ordered CoP₀.₅As₀.₅ (No. 26) (-3.6% isotropic strain within the (001) plane) was studied in PBEsol, where its longest As bond length in the first coordination shell equals 2.363 Å and its relative change in the (001) interplanar spacing equals 3.533 %.
Within PBEsol, As2 Cu3 I2 Ta1 (No. 35) (under 6 GPa) is found to have a longest As bond length in the first coordination shell of 2.476 Å and a volume change of -12.85 %.
Within PBEsol, Ga2AlAs3 (Imm2) (+1% uniaxial strain along [010]) is found to have a longest As bond length in the first coordination shell of 2.474 Å and a mean transverse normal strain of -0.244 %.
Within PBE, ordered NbAs₀.₅P₀.₅ (No. 7) (-1.5% isotropic strain within the (001) plane) is found to have a longest As bond length in the first coordination shell of 2.599 Å and a relative change in the (001) interplanar spacing of 1.536 %.
As2 Br2 Mn1 V1 (No. 6) (under 1 GPa) was studied in PBEsol, where its longest As bond length in the first coordination shell equals 2.417 Å and its volume change equals -2.298 %.
As3 Bi1 Ga4 (No. 25) was studied in PBEsol, where its longest As bond length in the first coordination shell equals 2.489 Å.
ordered Ta₀.₅Nb₀.₅As (No. 44) was studied in r2SCAN, where its longest As bond length in the first coordination shell equals 2.625 Å.
Al7 As4 P3 (No. 5) (-2% isotropic strain within the (001) plane) was studied in PBE, where its longest As bond length in the first coordination shell equals 2.462 Å and its relative change in the (001) interplanar spacing equals 1.562 %.
Within PBEsol, InGaAsSb (Pmm2) is found to have a longest As bond length in the first coordination shell of 2.646 Å.